Simulation summary

According to r²SCAN on HSE06 geometries, substitutional Bi adjacent to substitutional Au in diamond cubic Si (charge state -1, total spin 1/2, approximate point group C1) has a total spin population on the Au atoms of 0.17 electrons, a total spin population on the Bi atoms of 0.01 electrons and a total spin population on the Si atoms of 0.82 electrons.
According to DD-PBE0 on HSE06 geometries, an Au substitutional on Si in 4H-SiC [P6<sub>3</sub>mc, #186] (4H polytype, charge state -1, S = 1, hexagonal Si site, approximately Cs symmetry) (remark: the ground state is unsure) has a total spin population on the Au atoms of 0.45 electrons, a total spin population on the C atoms of 1.35 electrons and a total spin population on the Si atoms of 0.20 electrons.